First-principles data

amorphous SiO2/largely crystalline HfO2 with a mixed oxide layer of 75% B and 25% Hg / r2SCAN with HSE06's opening (remark: a learned potential made the glass) / calculated band gap of the slab: 3.560 eV
amorphous SiO2/largely crystalline HfO2 with an oxide layer of 50% Ho and 50% W / r2SCAN with HSE06's opening (remark: a learned potential made the glass; 4f levels left out) / calculated band gap of the slab: 3.935 eV
amorphous SiO2/largely crystalline HfO2 with an oxide layer of 50% Mg and 50% Sc / r2SCAN with HSE06's opening (remark: a learned potential made the glass) / calculated band gap of the slab: 4.989 eV
amorphous SiO2/largely crystalline HfO2 with a mixed oxide layer of 75% Ho and 25% U / r2SCAN with HSE06's opening (remark: a learned potential made the glass; 4f levels left out) / calculated band gap of the slab: 2.969 eV
amorphous SiO2/largely crystalline HfO2 with a mixed oxide layer of 75% Ce and 25% Ac / r2SCAN with HSE06's opening (remark: a learned potential made the glass) / calculated band gap of the slab: 2.593 eV
amorphous-SiO2/mostly crystalline HfO2 interface with an oxide layer of Gd at a dose of 10.9×10¹⁴ cations per cm² / r2SCAN with HSE06's opening (remark: a learned potential made the glass; this method failed its lab check; 4f levels left out) / calculated band gap of the slab: 4.870 eV
amorphous SiO2/largely crystalline HfO2 with an oxide layer of 75% Ta and 25% Zr / r2SCAN with HSE06's opening (remark: a learned potential made the glass) / calculated band gap of the slab: 4.829 eV
amorphous SiO2/largely crystalline HfO2 with an oxide layer of 50% Sn and 50% Ti, at 10.9×10¹⁴ cations/cm² / r2SCAN with HSE06's opening (remark: a learned potential made the glass; this method failed its lab check) / calculated band gap of the slab: 3.786 eV
amorphous SiO2/largely crystalline HfO2 with a mixed oxide layer of 75% Sc and 25% In / r2SCAN with HSE06's opening (remark: a learned potential made the glass) / calculated band gap of the slab: 4.730 eV
amorphous SiO2/largely crystalline HfO2 with a mixed oxide layer of 75% In and 25% V / r2SCAN with HSE06's opening (remark: a learned potential made the glass) / calculated band gap of the slab: 3.494 eV
amorphous SiO2/largely crystalline HfO2 with a mixed oxide layer of 75% La and 25% Li / r2SCAN with HSE06's opening (remark: a learned potential made the glass) / calculated band gap of the slab: 5.020 eV
amorphous SiO2/largely crystalline HfO2 with an oxide layer of 50% Mg and 50% W, at 3.6×10¹⁴ cations/cm² / r2SCAN with HSE06's opening (remark: a learned potential made the glass; this method failed its lab check) / calculated band gap of the slab: 4.158 eV
amorphous SiO2/largely crystalline HfO2 with a mixed oxide layer of 75% Ho and 25% Ba / r2SCAN with HSE06's opening (remark: a learned potential made the glass; 4f levels left out) / calculated band gap of the slab: 4.921 eV
amorphous SiO2/largely crystalline HfO2 with an oxide layer of 50% Pa and 50% Ta, at 3.6×10¹⁴ cations/cm² / r2SCAN with HSE06's opening (remark: a learned potential made the glass; this method failed its lab check) / calculated band gap of the slab: 4.385 eV
amorphous SiO2/largely crystalline HfO2 with a mixed oxide layer of 75% Tm and 25% C / r2SCAN with HSE06's opening (remark: a learned potential made the glass; 4f levels left out) / calculated band gap of the slab: 4.834 eV
amorphous SiO2/largely crystalline HfO2 with an oxide layer of 75% Sr and 25% Ca / r2SCAN with HSE06's opening (remark: a learned potential made the glass) / calculated band gap of the slab: 4.699 eV
amorphous SiO2/largely crystalline HfO2 with a mixed oxide layer of 50% Ba and 50% Bi / r2SCAN with HSE06's opening (remark: a learned potential made the glass) / calculated band gap of the slab: 4.234 eV
amorphous SiO2/largely crystalline HfO2 with a mixed oxide layer of 75% Nd and 25% Mo / r2SCAN with HSE06's opening (remark: a learned potential made the glass; 4f levels left out) / calculated band gap of the slab: 3.642 eV
amorphous SiO2/largely crystalline HfO2 with a mixed oxide layer of 75% C and 25% Ag / r2SCAN with HSE06's opening (remark: a learned potential made the glass) / calculated band gap of the slab: 3.996 eV
amorphous SiO2/largely crystalline HfO2 with a mixed oxide layer of 50% Po and 50% Th / r2SCAN with HSE06's opening (remark: a learned potential made the glass) / calculated band gap of the slab: 3.913 eV
amorphous SiO2/largely crystalline HfO2 with a mixed oxide layer of 75% Gd and 25% Ra / r2SCAN with HSE06's opening (remark: a learned potential made the glass; 4f levels left out) / calculated band gap of the slab: 4.815 eV
amorphous SiO2/largely crystalline HfO2 with a mixed oxide layer of 75% Be and 25% Y / r2SCAN with HSE06's opening (remark: a learned potential made the glass) / calculated band gap of the slab: 5.021 eV
amorphous SiO2/largely crystalline HfO2 with a mixed oxide layer of 75% Ag and 25% Ti / r2SCAN with HSE06's opening (remark: a learned potential made the glass) / calculated band gap of the slab: 3.322 eV
amorphous SiO2/largely crystalline HfO2 with a mixed oxide layer of 50% Ra and 50% Zr / r2SCAN with HSE06's opening (remark: a learned potential made the glass) / calculated band gap of the slab: 4.829 eV
amorphous SiO2/largely crystalline HfO2 with a mixed oxide layer of 75% Ga and 25% Ge / r2SCAN with HSE06's opening (remark: a learned potential made the glass) / calculated band gap of the slab: 4.802 eV
amorphous SiO2/largely crystalline HfO2 with an oxide layer of 75% Y and 25% Li / r2SCAN with HSE06's opening (remark: a learned potential made the glass) / calculated band gap of the slab: 4.928 eV
amorphous SiO2/largely crystalline HfO2 with a mixed oxide layer of 75% Be and 25% In / r2SCAN with HSE06's opening (remark: a learned potential made the glass) / calculated band gap of the slab: 4.577 eV
amorphous SiO2/largely crystalline HfO2 with a mixed oxide layer of 75% Th and 25% Mg / r2SCAN with HSE06's opening (remark: a learned potential made the glass) / calculated band gap of the slab: 5.032 eV
amorphous SiO2/largely crystalline HfO2 with a mixed oxide layer of 75% Ca and 25% La / r2SCAN with HSE06's opening (remark: a learned potential made the glass) / calculated band gap of the slab: 4.878 eV
amorphous SiO2/largely crystalline HfO2 with an oxide layer of 10.9×10¹⁴ cations/cm², of which 50% are In and 50% are La / r2SCAN with HSE06's opening (remark: a learned potential made the glass; this method failed its lab check) / calculated band gap of the slab: 4.141 eV
amorphous SiO2/largely crystalline HfO2 with a mixed oxide layer of 75% W and 25% Mo / r2SCAN with HSE06's opening (remark: a learned potential made the glass) / calculated band gap of the slab: 3.357 eV
amorphous SiO2/largely crystalline HfO2 with a mixed oxide layer of 75% Nb and 25% Ac / r2SCAN with HSE06's opening (remark: a learned potential made the glass) / calculated band gap of the slab: 4.223 eV